Calculated properties

## Br₂Cl₂Cs₂I₂Sn (Fmmm)
WC results
remark: doubtful: it includes the strain energy of another functional's geometry
ΔH_mix relative to Cs₂SnBr₄I₂ (I4/mmm) and Cs₂SnCl₄I₂ (I4/mmm): 1.831 meV/atom